Relaxed structures from a DFT study of Ni(tmeda)Cl2 adsorbed on Al-terminated Ni2Al3(10-11)

They can include metastable forms and reference structures, such as a clean host or a free molecule. Learned potentials proposed many of the starting structures, and made any amorphous part.

A slab (Al96C6Cl2H16N2Ni49), relaxed in rev-vdW-DF2 with the first 80 atoms held:
171
Lattice="14.4624 0 0 -5.5086 13.3723 0 0 0 27.5" pbc="T T F"
Al 3.022 0.398 6
Al 11.372 2.069 6
Al 5.26 3.741 6
Al -0.852 5.412 6
Al 7.498 7.084 6
Al 1.386 8.755 6
Al 9.737 10.427 6
Al 3.625 12.099 6
Al 5.679 1.039 6.108
Al 8.526 1.554 6.054
Al -0.432 2.711 6.108
Al 2.414 3.226 6.054
Al 7.918 4.382 6.108
Al 10.764 4.897 6.054
Al 1.806 6.054 6.108
Al 4.652 6.569 6.054
Al 10.156 7.725 6.108
Al -1.46 8.24 6.054
Al 4.044 9.397 6.108
Al 6.891 9.912 6.054
Al -2.068 11.068 6.108
Al 0.779 11.583 6.054
Al 6.283 12.74 6.108
Al -5.333 13.255 6.054
Ni 1.365 1.507 7.418
Ni 9.716 3.178 7.418
Ni 3.604 4.85 7.418
Ni -2.508 6.521 7.418
Ni 5.842 8.193 7.418
Ni -0.27 9.864 7.418
Ni 8.081 11.536 7.418
Ni 1.969 13.207 7.418
Ni 10.133 0.478 7.528
Ni 4.022 2.149 7.528
Ni 12.372 3.821 7.528
Ni 6.26 5.492 7.528
Ni 0.148 7.164 7.528
Ni 8.498 8.835 7.528
Ni 2.386 10.507 7.528
Ni -3.725 12.178 7.528
Al 5.819 0.945 8.839
Al -0.292 2.617 8.839
Al 8.058 4.288 8.839
Al 1.946 5.96 8.839
Al 10.296 7.631 8.839
Al 4.184 9.303 8.839
Al -1.928 10.974 8.839
Al 6.423 12.646 8.839
Al 2.973 0.43 8.892
Al 8.477 1.587 8.946
Al 11.324 2.102 8.892
Al 2.365 3.258 8.946
Al 5.212 3.773 8.892
Al 10.716 4.929 8.946
Al -0.9 5.445 8.892
Al 4.604 6.601 8.946
Al 7.45 7.116 8.892
Al -1.508 8.273 8.946
Al 1.338 8.788 8.892
Al 6.843 9.944 8.946
Al 9.689 10.459 8.892
Al 0.73 11.616 8.946
Al 3.577 12.131 8.892
Al -5.381 13.287 8.946
Ni 10.275 0.383 10.257
Ni 4.163 2.054 10.257
Ni 12.514 3.726 10.257
Ni 6.402 5.397 10.257
Ni 0.29 7.069 10.257
Ni 8.64 8.74 10.257
Ni 2.529 10.412 10.257
Ni -3.583 12.083 10.257
Ni 12.932 1.025 10.366
Ni 6.82 2.696 10.366
Ni 0.708 4.368 10.366
Ni 9.058 6.04 10.366
Ni 2.946 7.711 10.366
Ni -3.166 9.383 10.366
Ni 5.185 11.054 10.366
Ni -0.927 12.726 10.366
Al 8.605 1.496 11.636
Al 2.502 3.171 11.646
Al 10.84 4.843 11.638
Al 4.74 6.519 11.64
Al -5.245 13.201 11.642
Al 5.797 0.962 11.722
Al -0.312 2.636 11.709
Al 8.027 4.309 11.716
Al -0.956 5.476 11.738
Al 1.91 5.985 11.725
Al 10.285 7.641 11.709
Al -1.369 8.181 11.695
Al 6.964 9.85 11.653
Al -1.95 10.983 11.71
Al 0.865 11.521 11.675
Al 6.411 12.65 11.699
Al 2.936 0.455 11.777
Al 11.295 2.123 11.791
Al 5.176 3.799 11.769
Al 7.421 7.143 11.771
Al 1.29 8.813 11.785
Al 4.135 9.34 11.753
Al 9.649 10.481 11.77
Al 3.549 12.16 11.812
Ni 13.122 0.913 13.188
Ni 7 2.586 13.183
Ni 0.892 4.263 13.185
Ni 9.23 5.913 13.188
Ni 3.125 7.602 13.168
Ni -3.006 9.262 13.215
Ni -0.762 12.622 13.195
Ni 1.282 1.579 13.279
Ni 9.637 3.239 13.262
Ni 3.527 4.899 13.27
Ni -2.571 6.616 13.326
Ni 5.762 8.238 13.251
Ni -0.406 9.892 13.289
Ni 5.339 10.927 13.25
Ni 8.001 11.595 13.263
Ni 1.893 13.249 13.281
Al 8.797 1.357 14.398
Al 2.658 3.075 14.444
Al 11.082 4.698 14.389
Al -0.769 5.489 14.39
Al 4.879 6.408 14.438
Al 10.042 7.77 14.438
Al 7.137 9.738 14.433
Al -2.161 11.142 14.448
Al 6.206 12.787 14.423
Al -5.054 13.081 14.417
Al 3.058 0.428 14.491
Al 5.663 1.071 14.493
Al 11.371 2.022 14.513
Al -0.538 2.8 14.455
Al 5.282 3.726 14.474
Al 7.872 4.408 14.484
Al 1.796 6.122 14.502
Al 7.487 7.047 14.482
Al 1.401 8.792 14.486
Al 9.734 10.421 14.472
Al 0.949 11.435 14.483
Al 4.066 9.313 14.635
Al 3.58 11.998 14.606
Al -1.311 8.162 14.713
Ni 2.372 10.4 16.049
H -0.676 10.516 16.701
H -2.417 6.146 16.918
Cl 4.071 8.722 16.872
Cl 3.995 12.163 16.899
N -1.482 8.052 16.985
H -0.636 6.108 17.101
H 0.618 8.227 17.077
H 10.874 8.19 17.121
H 0.31 12.59 17.112
H -2.762 9.759 17.154
C -1.557 6.629 17.4
C -2.703 8.72 17.503
C -0.255 8.616 17.631
C -0.247 10.134 17.645
N 1.098 10.735 17.781
C 0.875 12.19 17.968
H 1.836 12.709 18.032
H -1.668 6.567 18.498
H -0.885 10.505 18.473
H -2.719 8.691 18.608
H -0.204 8.224 18.664
H 2.005 9.147 18.866
H 0.289 12.368 18.89
C 1.788 10.215 18.983
H 2.741 10.745 19.096
H 1.167 10.375 19.886

A slab (Al96C6Cl2H16N2Ni49), relaxed in rev-vdW-DF2 with the first 80 atoms held:
171
Lattice="14.4624 0 0 -5.5086 13.3723 0 0 0 27.5" pbc="T T F"
Al 3.022 0.398 6
Al 11.372 2.069 6
Al 5.26 3.741 6
Al -0.852 5.412 6
Al 7.498 7.084 6
Al 1.386 8.755 6
Al 9.737 10.427 6
Al 3.625 12.099 6
Al 5.679 1.039 6.108
Al 8.526 1.554 6.054
Al -0.432 2.711 6.108
Al 2.414 3.226 6.054
Al 7.918 4.382 6.108
Al 10.764 4.897 6.054
Al 1.806 6.054 6.108
Al 4.652 6.569 6.054
Al 10.156 7.725 6.108
Al -1.46 8.24 6.054
Al 4.044 9.397 6.108
Al 6.891 9.912 6.054
Al -2.068 11.068 6.108
Al 0.779 11.583 6.054
Al 6.283 12.74 6.108
Al -5.333 13.255 6.054
Ni 1.365 1.507 7.418
Ni 9.716 3.178 7.418
Ni 3.604 4.85 7.418
Ni -2.508 6.521 7.418
Ni 5.842 8.193 7.418
Ni -0.27 9.864 7.418
Ni 8.081 11.536 7.418
Ni 1.969 13.207 7.418
Ni 10.133 0.478 7.528
Ni 4.022 2.149 7.528
Ni 12.372 3.821 7.528
Ni 6.26 5.492 7.528
Ni 0.148 7.164 7.528
Ni 8.498 8.835 7.528
Ni 2.386 10.507 7.528
Ni -3.725 12.178 7.528
Al 5.819 0.945 8.839
Al -0.292 2.617 8.839
Al 8.058 4.288 8.839
Al 1.946 5.96 8.839
Al 10.296 7.631 8.839
Al 4.184 9.303 8.839
Al -1.928 10.974 8.839
Al 6.423 12.646 8.839
Al 2.973 0.43 8.892
Al 8.477 1.587 8.946
Al 11.324 2.102 8.892
Al 2.365 3.258 8.946
Al 5.212 3.773 8.892
Al 10.716 4.929 8.946
Al -0.9 5.445 8.892
Al 4.604 6.601 8.946
Al 7.45 7.116 8.892
Al -1.508 8.273 8.946
Al 1.338 8.788 8.892
Al 6.843 9.944 8.946
Al 9.689 10.459 8.892
Al 0.73 11.616 8.946
Al 3.577 12.131 8.892
Al -5.381 13.287 8.946
Ni 10.275 0.383 10.257
Ni 4.163 2.054 10.257
Ni 12.514 3.726 10.257
Ni 6.402 5.397 10.257
Ni 0.29 7.069 10.257
Ni 8.64 8.74 10.257
Ni 2.529 10.412 10.257
Ni -3.583 12.083 10.257
Ni 12.932 1.025 10.366
Ni 6.82 2.696 10.366
Ni 0.708 4.368 10.366
Ni 9.058 6.04 10.366
Ni 2.946 7.711 10.366
Ni -3.166 9.383 10.366
Ni 5.185 11.054 10.366
Ni -0.927 12.726 10.366
Al 8.616 1.515 11.637
Al 2.493 3.159 11.631
Al 4.724 6.504 11.646
Al -1.396 8.185 11.638
Al 6.975 9.862 11.645
Al 0.858 11.523 11.645
Al -5.249 13.217 11.639
Al 5.799 0.958 11.707
Al 8.035 4.32 11.743
Al 10.847 4.838 11.671
Al 1.922 5.97 11.712
Al 7.387 7.148 11.719
Al 4.15 9.322 11.709
Al 9.652 10.502 11.75
Al -1.958 10.982 11.725
Al 6.402 12.665 11.706
Al 2.946 0.446 11.769
Al 11.294 2.118 11.817
Al -0.343 2.649 11.758
Al 5.176 3.793 11.776
Al -0.934 5.476 11.787
Al 10.244 7.667 11.759
Al 1.295 8.804 11.781
Al 3.539 12.16 11.782
Ni 13.111 0.916 13.239
Ni 1.304 1.543 13.226
Ni 6.993 2.583 13.186
Ni 0.903 4.22 13.199
Ni 3.113 7.597 13.199
Ni 5.356 10.937 13.183
Ni 7.993 11.588 13.237
Ni -0.751 12.6 13.202
Ni 9.657 3.224 13.274
Ni 3.535 4.907 13.27
Ni 9.256 5.945 13.271
Ni -2.603 6.582 13.257
Ni 5.742 8.255 13.251
Ni -2.996 9.238 13.259
Ni -0.346 9.917 13.281
Ni 1.88 13.272 13.273
Al 8.799 1.395 14.407
Al 2.713 3.029 14.402
Al 4.891 6.418 14.441
Al 7.497 7.081 14.368
Al -1.151 8.006 14.381
Al 7.127 9.751 14.434
Al 9.709 10.376 14.423
Al 1.065 11.404 14.425
Al 6.224 12.788 14.45
Al -5.07 13.062 14.417
Al 3.031 0.371 14.482
Al 5.597 1.102 14.458
Al 5.316 3.772 14.488
Al 7.916 4.384 14.523
Al 10.997 4.75 14.486
Al -0.864 5.299 14.486
Al 1.72 6.079 14.456
Al 1.408 8.736 14.506
Al 3.968 9.463 14.471
Al -2.147 11.107 14.474
Al 3.667 12.128 14.501
Al 11.433 2.125 14.636
Al -0.332 2.645 14.636
Al 10.184 7.702 14.695
Ni 12.542 3.849 16.064
H -1.8 6.868 16.742
Cl 0.082 2.233 16.834
Cl 11.056 2.198 16.975
H 10.403 5.519 16.966
N 10.121 7.617 16.992
H 8.185 8.485 16.991
H 8.208 6.696 17.086
H 0.267 5.896 17.185
H -2.677 8.945 17.196
H 10.186 9.716 17.208
C 8.701 7.62 17.426
C 10.729 6.381 17.578
C 10.752 8.839 17.552
C -2.218 6.428 17.665
N -1.591 5.098 17.827
C -0.145 5.347 18.045
H 0.383 4.393 18.143
H -1.91 7.072 18.514
H 8.65 7.67 18.529
H 10.302 6.242 18.589
H 10.736 8.809 18.656
H 11.286 4.168 18.901
C 12.346 4.412 19.027
H 0.001 5.952 18.961
H 12.894 3.471 19.16
H -1.979 5.046 19.925
